monoclinic hafnium dioxide, boron interstitial, charge +2, spin 1/2, about C1 symmetry, nucleus: Hf with 7 O at 2.05 to 2.27 Å, 2.91 Å from the atom with the most spin by DD-PBE0 on HSE06 geometries (remark: this charge is never the stable one; the isotropic part lacks core polarization) -> A_iso(¹⁷⁷Hf) 21.6 MHz, ¹⁷⁷Hf anisotropic hyperfine parameter b (A∥ = a + 2b) 5.85 MHz
hafnium orthosilicate in I4_1/amd, phosphorus at the silicon position, charge 0, spin 1/2, about C2 symmetry, nucleus: Hf with 8 O at 2.11 to 2.27 Å, 3.5 Å from the atom with the most spin, mean of 2 alike by HSE06 (remark: this charge is never the stable one; the isotropic part lacks core polarization) -> A_iso(¹⁷⁷Hf) -6.56 MHz, ¹⁷⁷Hf anisotropic hyperfine parameter b (A∥ = a + 2b) 0.31 MHz
ordered Hf0.5Zr0.5O2 in Pc, nitrogen interstitial, polar orthorhombic phase, Hf and Zr in alternate (001) planes, charge 0, spin 1/2, about C1 symmetry, nucleus: Hf with 6 O at 2.06 to 2.24 Å and 1 N at 2.11 Å, 2.11 Å from the atom with the most spin by DD-PBE0 on HSE06 geometries (remark: the isotropic part lacks core polarization) -> A_iso(¹⁷⁷Hf) 3.42 MHz, ¹⁷⁷Hf anisotropic hyperfine parameter b (A∥ = a + 2b) 2.13 MHz